Simulation summary

At the r2SCAN level, interstitial H in monoclinic ZrO2 (space group P21/c) (net spin 1 μB at charge 0 and 0 μB at charge -1, in a metastable form at charge 0) (remark: one charge is never the lowest (negative U); the host also self-traps holes; such barriers missed their lab check, and real ones can be far lower) shows a nonradiative hole capture barrier in the Marcus approximation, charge state -1 before capture of 0.01 eV.
According to r2SCAN, interstitial Fe in low quartz (silicon dioxide) (net spin 4 μB at charge 0 and 3 μB at charge -1) (remark: the spin is unsure; the carrier changes its orbital on the way; one vibration describes it poorly; such barriers missed their lab check, and real ones can be far lower) has an electron capture barrier from Marcus theory (initial charge state 0) of 0.01 eV.
According to DD-r2SCAN, Pt on Si's site in diamond cubic Si (space group Fd-3m) (net spin 1 μB at charge +1 and 0 μB at charge 0) (remark: the spin is unsure; other motions may carry the capture; the carrier changes its orbital on the way; such barriers missed their lab check, and real ones can be far lower) has an electron capture barrier from Marcus theory (initial charge state +1) of 0.65 eV.
At the r2SCAN level, an In vacancy in bixbyite indium sesquioxide (on the In site with 6 O neighbours at a mean 2.19 Å, net spin 3 μB at charge +2 and 2 μB at charge +1) (remark: the same atoms are lower as another defect; the spin is unsure; one charge would lose its carrier to a band; from an extrapolated curve; such barriers missed their lab check, and real ones can be far lower) shows an electron capture barrier from Marcus theory (initial charge state +2) of 1.10 eV.
According to DD-r2SCAN, interstitial Au in 4H-silicon carbide (net spin 0 μB at charge +1 and 1 μB at charge 0, in a metastable form at charge +1) (remark: one charge is never the lowest (negative U); such barriers missed their lab check, and real ones can be far lower) has an electron capture barrier from Marcus theory (initial charge state +1) of 0.17 eV, a classical hole-capture energy barrier from the crossing of the configuration-coordinate curves, initial charge 0 of 1.85 eV and a nonradiative hole capture barrier in the Marcus approximation, charge state 0 before capture of 0.58 eV.
At the HSE06 level, Te on the O site in monoclinic hafnium dioxide (on the O site with 4 Hf neighbours at a mean 2.20 Å, net spin 0 μB at charge +6 and 1 μB at charge +5) (remark: it has rearranged away from the named sites; one charge is never the lowest (negative U); an unsure charge correction; one vibration describes it poorly; such barriers missed their lab check, and real ones can be far lower) shows an electron capture barrier from Marcus theory (initial charge state +6) of 0.83 eV.
According to DD-r2SCAN, Li on Zn's site next to a vacancy of In in InGaZnO4 (space group P2/m) (with its cations ordered, on the In site with 6 O neighbours at a mean 2.19 Å, net spin 2 μB at charge 0 and 1 μB at charge -1) (remark: the same atoms are lower as another defect; such barriers missed their lab check, and real ones can be far lower) has an electron capture barrier from Marcus theory (initial charge state 0) of 0.26 eV and a nonradiative hole capture barrier in the Marcus approximation, charge state -1 before capture of 0.05 eV.
According to HISS, interstitial F adjacent to a Ge vacancy in zinc-blende SiGe (space group F-43m) (an ordered alloy, net spin 0 μB at charge +1 and 1 μB at charge 0) (remark: the same atoms are lower as another defect; one charge is never the lowest (negative U); other motions may carry the capture; such barriers missed their lab check, and real ones can be far lower) has an electron capture barrier from Marcus theory (initial charge state +1) of 1.01 eV.
At the r2SCAN level, P on the O site in cubic magnesia (space group Fm-3m) (net spin 2 μB at charge +1 and 1 μB at charge 0) (remark: the carrier changes its orbital on the way; such barriers missed their lab check, and real ones can be far lower) shows a nonradiative hole capture barrier in the Marcus approximation, charge state 0 before capture of 0.07 eV.
According to HISS, interstitial C in alpha-aluminium oxide (net spin 0 μB at charge +4 and 1 μB at charge +3, in a metastable form at charge +4) (remark: the same atoms are lower as another defect; an unsure charge correction; other motions may carry the capture; such barriers missed their lab check, and real ones can be far lower) has an electron capture barrier from Marcus theory (initial charge state +4) of 2.24 eV.
According to DD-r2SCAN, Ru on Ga's site in wurtzite GaN (space group P63mc) (net spin 0 μB at charge +1 and 1 μB at charge 0) (remark: such barriers missed their lab check, and real ones can be far lower) has an electron capture barrier from Marcus theory (initial charge state +1) of 0.07 eV, a classical hole-capture energy barrier from the crossing of the configuration-coordinate curves, initial charge 0 of 1.51 eV and a nonradiative hole capture barrier in the Marcus approximation, charge state 0 before capture of 1.30 eV.
At the r2SCAN level, Pt on the Ga site in zinc-blende gallium(III) arsenide (space group F-43m) (net spin 0 μB at charge -1 and 1 μB at charge -2) (remark: the spin is unsure; a lower electronic state was found; other motions may carry the capture; such barriers missed their lab check, and real ones can be far lower) shows a nonradiative hole capture barrier in the Marcus approximation, charge state -2 before capture of 0.88 eV.